FeCu (No. 187) (-2% biaxial strain in the (10-10) plane) was studied in DFT-PBE, where its average volume per atom equals 11.8 Å^3/atom.

Ag3In5Sn3Sb (Amm2) was studied in DFT-PBE, where its calculated energy gap equals 0.00 eV.